low-density a-InGaZnO₄ (5.53 g/cm³) with interstitial H, +1 charge state, OH with O bonded to Ga (1.88 Å) and Zn×2 (2.09/2.12 Å), d(H···O) = 2.21 Å to the next O | r2SCAN meta-GGA (remark: a learned potential made the glass; this method's wavenumbers just missed their lab check) | ν_O-H (harmonic): 3558 1/cm | r(O–H): 0.976 Å